{"compound": "ilmenite-type zinc metastannate", "method": "SevenNet-l3i5 (machine-learned potential)", "E − E(R32) [meV atom⁻¹]": -9.67}
{"compound": "hexagonal yttrium orthoaluminate", "method": "DFT (PBE)", "remark": "doubtful: it includes the strain energy of another functional's geometry", "E − E(R32) [meV atom⁻¹]": -140.0}